Computed values

Zn5SeTe4 (Cm), (010) surface, 6.4 Å film; BEEF-vdW; IP: 5.53 eV
Cd₂HgSe₂Te(010) surface (Imm2), 11.1 Å thick film; HSE12+SOC; theoretical electronic band gap: 1.64 eV
Ag₃Ni₃TeO₈ (C2/m), neutral O monovacancy (V_O) (next to 2 Ni and 1 Te), cell size N_atoms = 30; DFT-HSE06; density of electronic states g(E) within roughly 0.4 eV on either side of the Fermi level: 0.073 states/eV per atom; total spin moment ms of the cell: 10 Bohr magnetons; highest spin magnetic moment among all atomic sites: 1.711 Bohr magnetons
YNb₂B₆(101̄0) surface (P6/mmm), 18.8 Å thick film; HISS (remark: doubtful: it includes the strain energy of another functional's geometry); surface energy per unit area: 4.08 J m-2